When the (100) surface of Hf2Ga2Al (Fdd2) (11.6 Å film) is calculated with HSE, the calculated band gap is 0.00 eV.

When ZrIrPdAl (F-43m) is calculated with HLE17, the density of states within about 0.2 eV of the Fermi level is 0.644 states/eV per atom and the mean Fermi velocity is 3.902 10⁵ m/s.